Relaxed structures from a DFT study of interstitial Ag at the perfect screw dislocation in Si (Fd-3m)

They can include metastable forms and reference structures, such as a clean host or a free molecule. Learned potentials proposed many of the starting structures, and made any amorphous part.

The defect in the dipole's cell (AgSi576, charge +1), relaxed in r2SCAN:
577
Lattice="20.3435 -18.8596 1.9249 19.8426 18.8596 -1.9245 0 0 15.3992" pbc="T T T"
Si 28.891 9.815 -0.957
Si 13.284 8.966 -0.692
Si 26.658 9.071 -0.737
Si 13.278 6.61 -0.627
Si 15.503 9.772 -0.552
Si 24.411 13.011 -0.576
Si 17.761 5.877 -0.461
Si 24.437 5.926 -0.532
Si 19.979 6.684 -0.45
Si 19.972 9.041 -0.493
Si 22.193 9.846 -0.535
Si 15.505 12.129 -0.519
Si 22.189 12.205 -0.484
Si 17.722 12.933 -0.443
Si 17.788 3.523 -0.321
Si 17.703 15.288 -0.312
Si 19.913 16.105 -0.29
Si 13.568 -0.454 0.048
Si 26.67 -0.382 0.05
Si 15.732 0.363 -0.03
Si 39.064 0.387 0.007
Si 19.851 18.456 -0.045
Si 5.597 0.441 0.081
Si 24.64 -3.511 0.4
Si 13.502 -2.812 0.359
Si 5.487 2.785 0.358
Si 34.539 3.483 0.396
Si 28.768 0.532 0.523
Si 32.318 2.68 0.536
Si 11.318 -3.702 0.643
Si 26.862 -2.707 0.55
Si 7.718 3.507 0.608
Si 11.306 -6.021 0.718
Si 7.711 5.882 0.703
Si 29.145 -6.673 0.842
Si 30.014 6.67 0.847
Si 30.021 9.03 0.92
Si 9.055 -6.686 1.043
Si 9.925 6.649 1.05
Si 9.926 9.013 0.971
Si 31.366 -5.924 1.191
Si 27.762 6.001 1.165
Si 12.163 9.75 1.193
Si 25.544 9.852 1.234
Si 31.368 -3.554 1.289
Si 12.203 2.677 1.349
Si 27.728 3.678 1.257
Si 14.409 5.843 1.344
Si 25.545 12.216 1.298
Si 6.764 -2.664 1.378
Si 16.631 6.645 1.439
Si 23.32 6.71 1.402
Si 16.626 9.001 1.389
Si 23.317 9.067 1.372
Si 18.846 9.806 1.432
Si 14.383 12.908 1.396
Si 4.545 -3.486 1.5
Si 33.592 -2.805 1.536
Si 25.547 2.788 1.537
Si 14.424 3.485 1.491
Si 21.101 5.905 1.481
Si 18.84 12.161 1.475
Si 21.057 12.968 1.465
Si 10.286 -0.55 1.602
Si 18.91 2.735 1.637
Si 21.12 3.549 1.614
Si 21.03 15.322 1.605
Si 33.53 -0.461 1.857
Si 23.318 -0.388 1.927
Si 2.198 0.417 1.906
Si 12.405 0.353 1.883
Si 18.982 0.385 1.9
Si 25.477 0.433 1.864
Si 35.737 0.364 1.928
Si 16.777 -0.433 1.952
Si 6.677 -0.34 2.027
Si 19.16 -16.121 2.18
Si 21.371 -15.306 2.202
Si 21.273 -3.543 2.21
Si 16.829 -2.785 2.185
Si 21.349 -12.951 2.333
Si 19.086 -6.701 2.338
Si 21.304 -5.897 2.349
Si 14.617 -3.59 2.289
Si 23.482 -2.729 2.258
Si 35.667 2.708 2.27
Si 4.362 3.574 2.284
Si 16.888 -12.215 2.374
Si 23.567 -12.149 2.408
Si 16.877 -9.859 2.424
Si 23.565 -9.791 2.44
Si 19.098 -9.057 2.381
Si 14.631 -5.944 2.419
Si 14.665 -13.016 2.467
Si 25.788 -6.63 2.515
Si 10.154 -2.773 2.511
Si 12.414 -9.091 2.622
Si 25.785 -8.986 2.578
Si 12.416 -6.742 2.63
Si 28.039 -3.497 2.589
Si 31.154 3.502 2.574
Si 28.026 -5.866 2.705
Si 8.813 2.866 2.655
Si 31.153 5.864 2.702
Si 8.711 0.561 2.932
Si 28.892 9.832 2.899
Si 7.934 -5.866 3.034
Si 28.754 0.611 2.986
Si 11.059 5.846 3.043
Si 32.515 -6.761 3.113
Si 28.901 2.918 3.114
Si 26.652 6.727 3.147
Si 26.66 9.083 3.138
Si 7.946 -3.497 3.154
Si 30.248 -2.773 3.216
Si 11.061 3.481 3.183
Si 13.285 6.626 3.23
Si 13.282 8.986 3.165
Si 24.432 5.938 3.327
Si 15.506 9.776 3.299
Si 22.191 9.84 3.312
Si 15.502 12.133 3.331
Si 24.408 13 3.263
Si 17.755 5.869 3.387
Si 19.974 6.678 3.396
Si 19.97 9.034 3.355
Si 22.187 12.197 3.363
Si 17.72 12.938 3.409
Si 34.718 -3.595 3.453
Si 3.396 -2.718 3.482
Si 15.562 2.698 3.474
Si 17.777 3.513 3.525
Si 24.438 3.584 3.456
Si 17.699 15.293 3.542
Si 36.93 -2.787 3.556
Si 22.231 2.769 3.562
Si 19.909 16.107 3.565
Si 3.243 -0.378 3.82
Si 36.895 -0.434 3.799
Si 26.722 -0.344 3.757
Si 15.606 0.356 3.829
Si 22.263 0.42 3.829
Si 39.096 0.386 3.842
Si 19.844 18.457 3.834
Si 13.38 -0.459 3.93
Si 20.081 -0.405 3.857
Si 5.408 0.436 3.898
Si 32.509 0.366 3.869
Si 22.496 -16.094 4.101
Si 18.04 -15.341 4.141
Si 17.946 -3.571 4.126
Si 20.155 -2.756 4.103
Si 24.629 -3.492 4.245
Si 13.49 -2.803 4.208
Si 30.399 -0.558 4.15
Si 5.473 2.794 4.21
Si 18.011 -12.985 4.278
Si 24.688 -12.933 4.335
Si 20.231 -12.179 4.268
Si 20.221 -9.823 4.308
Si 15.754 -6.725 4.332
Si 22.434 -6.661 4.299
Si 17.971 -5.925 4.257
Si 34.528 3.493 4.253
Si 13.543 -12.235 4.438
Si 15.759 -9.081 4.365
Si 22.443 -9.019 4.35
Si 24.657 -5.854 4.395
Si 26.848 -2.673 4.367
Si 32.307 2.689 4.395
Si 26.91 -12.153 4.506
Si 13.54 -9.883 4.502
Si 26.91 -9.798 4.519
Si 11.258 -3.525 4.458
Si 7.658 3.683 4.494
Si 11.266 -5.9 4.554
Si 7.67 6.001 4.569
Si 29.147 -6.691 4.692
Si 30.016 6.666 4.691
Si 29.14 -9.049 4.765
Si 9.93 9.02 4.821
Si 30.02 9.027 4.766
Si 9.05 -6.665 4.901
Si 9.922 6.662 4.895
Si 31.4 -6.027 5.015
Si 27.788 5.932 5.035
Si 31.413 -3.706 5.083
Si 27.778 3.574 5.125
Si 12.162 9.763 5.063
Si 25.528 9.878 5.085
Si 6.773 -2.696 5.199
Si 12.213 2.648 5.228
Si 14.409 5.83 5.195
Si 16.627 8.998 5.239
Si 23.311 9.072 5.224
Si 25.531 12.23 5.153
Si 4.551 -3.503 5.337
Si 14.433 3.468 5.348
Si 21.092 5.91 5.332
Si 16.631 6.64 5.291
Si 23.309 6.716 5.256
Si 18.849 9.804 5.282
Si 18.845 12.162 5.323
Si 14.385 12.908 5.251
Si 21.064 12.971 5.313
Si 33.596 -2.812 5.379
Si 25.563 2.798 5.381
Si 8.691 0.531 5.452
Si 18.901 2.737 5.486
Si 21.11 3.556 5.464
Si 21.041 15.327 5.452
Si 33.666 -0.454 5.702
Si 6.572 -0.372 5.732
Si 18.962 0.386 5.734
Si 25.617 0.451 5.666
Si 16.774 -0.434 5.76
Si 23.413 -0.375 5.76
Si 2.205 0.414 5.808
Si 35.833 0.362 5.773
Si 12.302 0.323 5.878
Si 19.171 -16.124 6.027
Si 21.381 -15.314 6.049
Si 16.823 -2.784 6.027
Si 14.613 -3.593 6.135
Si 21.278 -3.534 6.062
Si 23.491 -2.718 6.111
Si 35.681 2.703 6.108
Si 4.36 3.572 6.141
Si 21.355 -12.959 6.181
Si 16.887 -12.209 6.226
Si 19.099 -9.051 6.233
Si 19.089 -6.696 6.192
Si 21.308 -5.89 6.2
Si 14.665 -13.01 6.326
Si 23.574 -12.157 6.258
Si 16.878 -9.853 6.276
Si 23.564 -9.801 6.289
Si 14.632 -5.947 6.261
Si 12.409 -9.084 6.445
Si 25.791 -9.021 6.421
Si 12.408 -6.728 6.432
Si 25.782 -6.659 6.356
Si 28.003 -3.513 6.401
Si 8.822 2.753 6.362
Si 31.127 3.491 6.429
Si 28.007 -5.879 6.543
Si 10.164 -2.882 6.505
Si 30.375 -0.594 6.643
Si 31.138 5.86 6.552
Si 28.89 9.823 6.745
Si 10.267 -0.577 6.782
Si 7.918 -5.86 6.894
Si 30.25 -2.9 6.921
Si 11.042 5.844 6.886
Si 32.512 -6.746 6.992
Si 7.917 -3.496 7.033
Si 28.902 2.802 7.033
Si 11.029 3.477 7.005
Si 26.641 6.751 6.962
Si 13.284 8.965 7.011
Si 26.652 9.094 6.969
Si 13.279 6.609 7.075
Si 15.504 9.771 7.149
Si 24.413 13.008 7.127
Si 17.762 5.877 7.241
Si 24.432 5.94 7.17
Si 19.973 9.04 7.209
Si 22.194 9.847 7.167
Si 15.505 12.129 7.181
Si 22.189 12.204 7.218
Si 34.714 -3.597 7.3
Si 3.416 -2.721 7.326
Si 15.58 2.705 7.335
Si 24.438 3.586 7.298
Si 19.98 6.684 7.252
Si 17.723 12.932 7.257
Si 36.924 -2.786 7.412
Si 22.23 2.771 7.405
Si 17.789 3.523 7.382
Si 17.703 15.287 7.388
Si 19.913 16.104 7.41
Si 32.395 0.322 7.573
Si 22.274 0.419 7.646
Si 3.375 -0.378 7.683
Si 20.071 -0.403 7.692
Si 26.615 -0.385 7.677
Si 36.886 -0.437 7.679
Si 15.734 0.364 7.675
Si 39.072 0.387 7.709
Si 19.851 18.456 7.659
Si 13.57 -0.452 7.751
Si 5.598 0.44 7.782
Si 28.72 0.561 7.808
Si 22.492 -16.092 7.963
Si 18.046 -15.338 7.985
Si 17.94 -3.565 7.974
Si 20.151 -2.753 7.952
Si 18.016 -12.984 8.124
Si 20.233 -12.18 8.113
Si 22.432 -6.667 8.148
Si 17.965 -5.921 8.107
Si 24.628 -3.511 8.09
Si 13.504 -2.81 8.06
Si 5.487 2.785 8.059
Si 34.528 3.473 8.087
Si 24.69 -12.932 8.195
Si 20.222 -9.825 8.156
Si 15.753 -9.08 8.216
Si 22.443 -9.023 8.198
Si 15.746 -6.723 8.184
Si 24.654 -5.869 8.239
Si 26.846 -2.704 8.221
Si 32.308 2.649 8.205
Si 13.528 -12.225 8.287
Si 13.525 -9.861 8.349
Si 11.319 -3.7 8.344
Si 7.719 3.507 8.308
Si 26.905 -12.134 8.404
Si 26.906 -9.784 8.395
Si 11.307 -6.018 8.419
Si 7.711 5.882 8.403
Si 29.143 -6.683 8.534
Si 30.018 6.678 8.543
Si 29.143 -9.045 8.616
Si 30.023 9.036 8.62
Si 9.055 -6.68 8.744
Si 9.925 9.014 8.671
Si 9.925 6.65 8.75
Si 31.367 -5.939 8.868
Si 31.373 -3.579 8.932
Si 27.747 3.706 8.923
Si 27.763 6.022 8.862
Si 12.16 9.758 8.894
Si 25.544 9.854 8.946
Si 14.409 5.844 9.047
Si 25.545 12.218 9.005
Si 6.764 -2.665 9.079
Si 12.203 2.678 9.05
Si 16.63 6.646 9.141
Si 23.32 6.713 9.108
Si 16.625 9.002 9.091
Si 23.317 9.069 9.076
Si 18.846 9.807 9.133
Si 14.381 12.91 9.095
Si 4.546 -3.488 9.201
Si 33.588 -2.811 9.227
Si 25.566 2.815 9.223
Si 14.423 3.486 9.193
Si 21.102 5.906 9.185
Si 18.839 12.162 9.176
Si 21.056 12.968 9.166
Si 10.286 -0.549 9.303
Si 18.913 2.736 9.341
Si 21.124 3.55 9.32
Si 21.03 15.322 9.306
Si 33.505 -0.464 9.502
Si 25.499 0.46 9.529
Si 23.339 -0.379 9.623
Si 2.198 0.416 9.609
Si 12.404 0.354 9.584
Si 18.985 0.387 9.612
Si 35.722 0.36 9.605
Si 16.78 -0.432 9.659
Si 6.678 -0.34 9.728
Si 19.161 -16.122 9.881
Si 21.371 -15.306 9.902
Si 21.277 -3.54 9.909
Si 16.831 -2.784 9.887
Si 21.348 -12.952 10.033
Si 19.088 -6.7 10.038
Si 21.307 -5.894 10.049
Si 14.619 -3.588 9.991
Si 23.488 -2.723 9.955
Si 35.658 2.703 9.962
Si 4.362 3.574 9.985
Si 16.884 -12.219 10.072
Si 23.566 -12.151 10.108
Si 16.876 -9.861 10.123
Si 23.563 -9.794 10.14
Si 19.098 -9.057 10.081
Si 14.632 -5.943 10.12
Si 14.66 -13.023 10.162
Si 25.783 -6.638 10.21
Si 10.154 -2.772 10.212
Si 31.164 3.489 10.244
Si 12.416 -9.087 10.322
Si 25.783 -8.991 10.276
Si 12.418 -6.739 10.33
Si 28.013 -3.517 10.26
Si 28.8 0.578 10.27
Si 28.019 -5.881 10.396
Si 8.813 2.867 10.355
Si 31.156 5.853 10.391
Si 8.711 0.561 10.632
Si 28.894 9.829 10.601
Si 7.935 -5.865 10.737
Si 28.919 2.865 10.741
Si 11.058 5.848 10.743
Si 32.509 -6.75 10.811
Si 30.238 -2.851 10.85
Si 26.666 9.072 10.847
Si 7.947 -3.496 10.855
Si 11.06 3.482 10.883
Si 13.283 6.633 10.931
Si 26.664 6.71 10.856
Si 13.278 8.994 10.866
Si 24.439 5.936 11.029
Si 15.504 9.78 10.999
Si 22.19 9.84 11.015
Si 15.499 12.136 11.031
Si 24.408 13.001 10.967
Si 34.714 -3.594 11.147
Si 17.755 5.87 11.088
Si 19.974 6.679 11.098
Si 19.969 9.035 11.056
Si 22.187 12.197 11.065
Si 17.717 12.94 11.108
Si 3.396 -2.719 11.183
Si 15.562 2.698 11.175
Si 17.777 3.513 11.227
Si 24.455 3.582 11.154
Si 17.695 15.296 11.241
Si 36.926 -2.786 11.253
Si 22.246 2.768 11.264
Si 19.906 16.108 11.264
Si 30.436 -0.589 11.411
Si 26.803 -0.349 11.384
Si 3.243 -0.378 11.522
Si 36.873 -0.433 11.49
Si 15.604 0.356 11.531
Si 22.297 0.419 11.538
Si 32.526 0.367 11.546
Si 39.081 0.385 11.54
Si 19.835 18.458 11.531
Si 13.379 -0.46 11.632
Si 20.105 -0.403 11.563
Si 5.408 0.436 11.599
Si 22.496 -16.094 11.801
Si 18.033 -15.344 11.839
Si 17.951 -3.57 11.826
Si 20.163 -2.755 11.806
Si 24.637 -3.491 11.939
Si 13.49 -2.804 11.909
Si 5.474 2.794 11.91
Si 18.008 -12.988 11.976
Si 24.688 -12.932 12.035
Si 20.229 -12.18 11.967
Si 20.221 -9.823 12.008
Si 22.444 -9.019 12.05
Si 15.756 -6.726 12.032
Si 22.438 -6.659 11.998
Si 17.974 -5.924 11.957
Si 34.522 3.487 11.95
Si 13.543 -12.239 12.133
Si 15.759 -9.082 12.064
Si 24.663 -5.854 12.093
Si 26.862 -2.673 12.055
Si 32.295 2.685 12.085
Si 26.911 -12.151 12.206
Si 13.541 -9.886 12.2
Si 26.91 -9.796 12.219
Si 11.258 -3.526 12.158
Si 7.658 3.684 12.195
Si 11.266 -5.901 12.255
Si 7.67 6.004 12.269
Si 29.145 -6.685 12.391
Si 30.027 6.65 12.387
Si 29.14 -9.045 12.465
Si 9.929 9.025 12.521
Si 30.021 9.016 12.464
Si 9.051 -6.667 12.603
Si 9.922 6.667 12.595
Si 31.394 -6.006 12.715
Si 27.817 5.875 12.731
Si 31.408 -3.677 12.778
Si 27.82 3.483 12.821
Si 12.157 9.778 12.764
Si 25.531 9.872 12.787
Si 6.773 -2.696 12.899
Si 12.212 2.648 12.927
Si 14.408 5.831 12.893
Si 16.626 9 12.938
Si 23.312 9.068 12.925
Si 25.532 12.226 12.854
Si 4.551 -3.502 13.039
Si 14.431 3.469 13.046
Si 21.095 5.908 13.032
Si 16.629 6.641 12.99
Si 23.312 6.711 12.957
Si 18.848 9.806 12.981
Si 18.843 12.163 13.022
Si 14.382 12.912 12.953
Si 21.063 12.973 13.013
Si 33.597 -2.813 13.079
Ag 28.91 0.425 13.099
Si 25.581 2.785 13.081
Si 8.691 0.531 13.152
Si 18.905 2.736 13.184
Si 21.115 3.553 13.162
Si 21.04 15.329 13.151
Si 33.638 -0.459 13.406
Si 6.572 -0.372 13.433
Si 18.968 0.385 13.431
Si 25.714 0.442 13.368
Si 16.778 -0.436 13.458
Si 23.475 -0.384 13.463
Si 2.199 0.415 13.506
Si 35.812 0.361 13.471
Si 12.299 0.323 13.577
Si 19.165 -16.125 13.726
Si 21.378 -15.315 13.748
Si 16.824 -2.786 13.726
Si 14.614 -3.595 13.834
Si 21.289 -3.533 13.763
Si 23.509 -2.724 13.814
Si 35.674 2.703 13.808
Si 4.359 3.573 13.84
Si 21.354 -12.958 13.88
Si 16.885 -12.212 13.925
Si 19.1 -9.051 13.933
Si 19.093 -6.695 13.891
Si 21.313 -5.889 13.901
Si 14.662 -13.015 14.023
Si 23.573 -12.156 13.957
Si 16.878 -9.855 13.975
Si 23.566 -9.799 13.989
Si 14.631 -5.949 13.96
Si 12.409 -9.09 14.144
Si 25.793 -9.018 14.121
Si 12.408 -6.732 14.131
Si 25.785 -6.655 14.058
Si 28.003 -3.502 14.111
Si 8.822 2.754 14.061
Si 31.131 3.476 14.141
Si 28.011 -5.871 14.246
Si 10.163 -2.883 14.204
Si 31.139 5.849 14.256
Si 10.266 -0.578 14.481
Si 7.918 -5.862 14.594
Si 30.256 -2.916 14.645
Si 11.042 5.845 14.585
Si 32.503 -6.725 14.7
Si 7.916 -3.497 14.733
Si 11.029 3.477 14.704
Si 26.654 6.718 14.652
Si 30.417 -0.619 14.783
Si 28.935 2.728 14.806
Si 34.711 -3.594 15.005
Si 3.414 -2.719 15.025
Si 15.579 2.704 15.031
Si 24.446 3.57 14.999
Si 36.921 -2.783 15.112
Si 22.234 2.766 15.102
Si 22.293 0.413 15.335
Si 32.464 0.359 15.338
Si 3.373 -0.376 15.38
Si 20.083 -0.405 15.382
Si 36.874 -0.434 15.38
Si 20.154 -2.755 15.649
Si 22.49 -16.091 15.661
Si 18.042 -15.339 15.684
Si 17.941 -3.566 15.672
Si 18.014 -12.985 15.824
Si 20.233 -12.18 15.812
Si 22.435 -6.666 15.849
Si 17.965 -5.922 15.805
Si 24.69 -12.931 15.894
Si 20.223 -9.825 15.856
Si 15.752 -9.082 15.915
Si 22.444 -9.022 15.898
Si 15.745 -6.725 15.883
Si 24.658 -5.868 15.943
Si 13.529 -12.232 15.989
Si 13.524 -9.866 16.049
Si 26.905 -12.131 16.105
Si 26.908 -9.78 16.097
Si 29.143 -9.038 16.318
